Calculated properties

compound; system; theory; remark; conduction band minimum below the vacuum level [eV]
WSSe; sheet; DFT (PBE); -; 3.6
GeSe; 2D sheet; rev-vdW-DF2; -; 3.6
ordered TiS1.5Se0.5; 2D sheet, +2% uniaxial strain along the shortest lattice vector, other dimensions fixed; DFT-LDA; -; 6.1
ZnPb2O3; 2D sheet; DFT (PBE); -; 2.2
BN; sheet, -1% biaxial strain in its plane; HSE06@PBE; -; 1.0
Zn2PBr; sheet; DFT (PBE); doubtful; 3.5
SbInSeTe2; 2D sheet; HSE06 hybrid DFT; doubtful; 4.1
SnPtS2Se2; 2D sheet; WC; doubtful; 4.6
ZrMo2O8; sheet, +0.5% biaxial strain in its plane; LAK; -; 5.4
ordered WSe1.5S0.5; 2D sheet, biaxial in-plane strain ε = +1%; PW91; doubtful; 3.7
MoS2; 2D sheet; r2SCAN meta-GGA; -; 4.4
Sn3S2Se4; 2D sheet; DFT (PBEsol); doubtful; 5.1